crystal	symmetry	case	functional	remark	result	experiment
tetragonal Ni-Ga compound NiGa5	I4/mcm	substitutional Au on the Ni site (AuNi), 1 in 4	r²SCAN	doubtful	density of states N(E) averaged over approximately EF ± 0.4 eV 0.209 states/eV per atom	-
Pt4Ni	I4/m	(110) surface, 4.3 Å film	BEEF-vdW	-	density of states N(E) averaged over approximately EF ± 0.2 eV 1.739 states/eV per atom; spin polarisation in the vicinity of the Fermi level -38.49 %; maximum spin magnetic moment on a single atom 0.833 μB	-
Mg4CuIn	C2/c	(001) surface, 9.9 Å film	PBEsol	-	surface energy γ 0.89 J/m²	-
Zr2NbCN2	I4/mmm	-	PBEsol	-	ΔHf -1.48 eV/atom	-
Ta2AlC MAX phase	P63/mmc	substitutional Mg on the Al site (MgAl), 1 in 8	HSE06	-	substitution energy E_sub 0.92 eV	-
rhombohedral gallium telluride Ga7Te10	R32	substitutional Au on the Ga site (AuGa) (site 1 of 3), 1 in 14	LDA	-	maximum spin magnetic moment on a single atom 0.000 μB	-
Cs2ScAgF6	Fm-3m	-	PBEsol	-	Voigt–Reuss–Hill shear modulus 13.69 GPa; Young's modulus E in the Hill approximation 37.57 GPa; isotropic Poisson ratio (VRH) 0.372; longitudinal sound speed in the polycrystalline material 3.669 km/s; polycrystalline shear wave velocity 1.657 km/s; θD from elastic constants 213.3 K	-
Sb4In2Se7SCl2	P1	-	PBEsol	-	electron effective mass 0.20 mₑ	-
rhombohedral Ge4S2SeTe	R3m	(11-20) slab, 9.8 Å film	PET-OMat-S (machine-learned potential)	-	surface energy γ 0.26 J/m²	-
Sc-Zr-Bi compound ScZrBi	-	(001)-oriented film, about 8 Å thick (on the ordered crystal's own axes)	HSE06	-	calculated energy band gap 0.00 eV	-
Pd4Cu3In2	C2/m	(010) surface, 6.0 Å film	PBEsol	doubtful	density of states N(E) averaged over approximately EF ± 0.2 eV 0.497 states/eV per atom	-
vacancy-ordered double perovskite potassium hexabromoosmate	-	neutral vacancy on the Br sublattice (VBr), 36-atom cell, from the pure elements	PBEsol	-	E_f 1.78 eV	-
Sc5HfN6	C2/m	(010) surface, 4.7 Å film	PBEsol	-	workfunction 2.80 eV	-
tetragonal Mg-Sc-Cu compound Mg2ScCu	P4mm	neutral Cu on the Sc site (CuSc), 32-atom cell	PBEsol	-	density of states N(E) averaged over approximately EF ± 0.4 eV 0.612 states/eV per atom	-
tetragonal Y3Fe2B2N3	I4/mmm	(100) slab, 3.4 Å film	PET-OMat-S (machine-learned potential)	-	surface energy γ 1.76 J/m²	-
monoclinic iridium bismuth oxide IrBiO4	P21/c	(001) slab, 3.7 Å film	vdW-DF-cx	-	E_vac − E_CBM 4.64 eV	-
tetragonal Ta-Pt compound TaPt	P4/mmm	(110) slab, 5.9 Å film	HSE06	-	calculated energy band gap 0.00 eV	bulk TaPt (phase not stated): band gap 0 eV (a metal, no gap)
CuAl2-type AgIn2	-	substitutional Ni on the In site (NiIn), 1 in 16	r²SCAN	-	substitution energy E_sub 0.67 eV	-
Ag3SF2	Immm	(010) surface, 9.8 Å film	HSE06	-	workfunction 5.61 eV	-
CrMnRh4Al2	P4/mmm	-	r²SCAN	-	unit cell dimension a 4.230 angstrom; lattice parameter c 6.038 angstrom	-
trigonal BaCuTeO6	P312	-	SevenNet-0 (machine-learned potential)	-	incompressibility 77 GPa	-
tetragonal titanium ruthenium silicide TiRu5Si4	P4/mmm	substitutional Bi on the Si site (BiSi) (site 2 of 2), 1 in 16	r²SCAN	-	unit cell dimension a 2.976 angstrom; lattice parameter c 14.79 angstrom; ⟨d⟩ from the doped site to its 8 NNs 2.664 angstrom; relative change in volume per atom 2.737 %	-
stillwellite-type strontium borophosphate	-	neutral vacancy on the O sublattice (VO) (next to 1 B and 1 P), 24-atom cell, from the pure elements	MACE-MPA-0 (machine-learned potential)	-	E_f 5.37 eV	-
cubic tin disulfide	Fd-3m	-	PBEsol	-	refractive index difference ne − no 0.000	SnS2 (CdI2 type, P-3m1): size of the birefringence 0.69 (single crystal, at 690 nm)